crystal & space group & functional & remark & mean electronic relative permittivity & long-wavelength refractive index (mean over directions) \\
\hline
Al$_2$Cu$_2$S$_3$Te & C2, monoclinic & GGA-PBEsol & doubtful & 7.868 & 2.805 \\